Computed values

r2SCAN+rVV10//rev-vdW-DF2 predicts that AlH3(N(CH3)3)(a) → AlH3(a) + N(CH3)3(a) over Ru (0001) at an Al precoverage of 13.8 per nm² (in-plane cell area 1.02 nm²) (remark: the same calculation in rev-vdW-DF2 missed its lab check on clean surfaces' barriers; the surface itself rearranges; no saddle, as the path falls straight to the products; the top lies below the separated reactants or products) has a maximum energy along the proposed reaction path, relative to the gas-phase reactant of -1.42 eV.
PBEsol ΔSCF on r2SCAN+rVV10 geometries predicts that a C atom (bonded to H, N and C; one of 2 alike) of intact adsorbed pyridine on hydroxylated wurtzite ZnO(0001) surface with 5.6 OH per nm² in bridge sites (0.92 nm⁻² coverage) (remark: the slab has an unscreened polarization field; the slab's own field lowers the top's lines by roughly 0.2 eV against the substrate's; a bond of the surface opens; less sure, as electrons probably drifted into a level that the hole pulls down) has a C 1s BE (vs. E_vac of the adsorbate-free surface, one-point calibration to experiment) of 289.78 eV.
DD-PBE0 on HSE06 geometries gives an Ir dopant on a Zr site in monoclinic zirconium dioxide (charge +1, spin 1, about C1 symmetry, nucleus: Ir with 6 O at 1.85 to 2.05 Å, part of the defect and with the most spin) (remark: transition-metal guests' couplings missed their lab check; the ground state is unsure; much of the isotropic part may be the PAW potential's error; the PAW potential made test molecules' isotropic parts too large; the orbital term is left out, and may be large; the isotropic part lacks core polarization) a ¹⁹³Ir isotropic hyperfine coupling constant A_iso of -77.5 MHz.
ωB97M-V/C-PCM//B3LYP-D4 gives Hf-O bond breaking in the cluster Hf(OH)3-OAl(OH)2(H2O), modelling doped or mixed HfO2, by OH⁻ in aqueous solution (reactants plus 3 explicit H2O, etchant conc. 1 M, hydrolysis route) (remark: this method missed its lab check; the change with temperature is unreliable; the metal has fewer neighbors than in many solids, so may react far more easily than its film; the metal may hold too few waters; ωB97M-V's barriers on metals are below measured ones; forms with a further bridge, which can be much lower, were left out) a log10(k_Eyring/s⁻¹) per bond at 80 °C with 1 mol/L etchant of 6.9.
HSE06 predicts that Zr on Mg's site in MgO [Fm-3m] (charge +1, spin 1/2, about D4h symmetry, nucleus: Mg with 6 O at 2.07 to 2.14 Å, 3.02 Å from the atom with the most spin, mean of 4 alike) (remark: the isotropic part lacks core polarization) has a ²⁵Mg isotropic hyperfine coupling constant of 0.65 MHz and an anisotropic ²⁵Mg hyperfine coupling constant b (A∥ = a + 2b) of -0.17 MHz.
r2SCAN+rVV10//rev-vdW-DF2 gives the reaction Si3H8* → SiH3SiH2* + SiH3* on Si-terminated PtSi(011) (axes b < a < c) precovered with 3.8 CH2CHCH2 per nm² (in-plane cell area 1.58 nm²) (remark: the same calculation in rev-vdW-DF2 missed its lab check on clean surfaces' barriers; the layer rearranges into a higher form than its reference, and a lower one may exist; a lower path, on which other bonds change too, may exist) an energy barrier for the surface reaction from the adsorbed initial state of 2.45 eV, a reverse barrier height, Eb,rev, from products at infinite separation on the surface of 3.25 eV and an apparent activation energy relative to the gas-phase reactant of 1.96 eV.
RPBE//rev-vdW-DF2 predicts that AlH(CH3)2Cl* + NiCl* -> AlH(CH3)Cl* + Ni(CH3)Cl* on Al-terminated NiAl (100) (remark: this method puts whole depositions too far uphill; a bond is so stretched that an adsorbate may be little more than its pieces) has a ΔrE for separately adsorbed species of -0.42 eV.
r2SCAN-D4//ωB97X-D3(BJ) gives the gas-phase protolysis RhClI2 + HI → RhI3 + HCl (remark: the same calculation in ωB97M-V missed its lab check on activation energies; a ground state's spin is unsure) an activation enthalpy at 298 K relative to the separated reactants on the singlet surface of -46.3 kJ/mol.
r2SCAN on r2SCAN+rVV10 geometries predicts that the reaction Ge-S + H2S → Ge-SH + H-S of one molecule with one Ge-S bond in a-GeS2 (scissile bond of 2.42 Å chosen to give a low-energy product, attacked Ge center 2-fold coordinated by S, departing S 2-fold by Ge with a bond angle of 89°) (remark: not checked against measurements; a learned potential made the glass) has an energy of the molecular precursor state relative to the gas-phase molecule plus the empty glass of 0.71 eV.
rev-vdW-DF2 on r2SCAN+rVV10 geometries predicts that the reaction Ga-O + H2 → Ga-H + H-O of one molecule with one Ga-O bond in a-Ga2O3 (one bond chosen as representative, 1.84 Å long, coordination 5 O at the attacked Ga and 3 Ga at the leaving O, angles to the bond at that O 99° and 129°) (remark: not checked against measurements; a learned potential made the glass; the search is unsure in glasses with a metal) has an energy of the molecular precursor state relative to the gas-phase molecule plus the empty glass of 0.13 eV.
B2GP-PLYP-D3(BJ)//ωB97X-D3(BJ) predicts that the gas-phase dissociative electron attachment e⁻ + Cr(CO)5(CNMe) → Cr(CO)5⁻ + CNMe (CNMe: methyl isocyanide) (remark: not checked against measurements; spin-contaminated) has a 0 K thermochemical limit for the reaction of 0.49 eV.
rev-vdW-DF2 gives α-In2Se3-prototype In2S3 bilayer (top layer fourfold side up, bottom layer fourfold side down) sliding from AbBcA BaCcB to AbBcA CbAaC (-4% equibiaxial strain, bottom-up stacking notation, uppercase anions) (remark: not checked against measurements; a layer's own planes slip at some shifts, so it may keep its form only by symmetry; this method probably binds layers somewhat too strongly) a binding energy per area between adjacent layers of 16.89 meV/Å^2.